Computed values

- ScAlIn2O6 [R3, no. 146]: PW91 energy of mixing from ScInO3 and AlInO3 in the R3c structure 8.356 meV/atom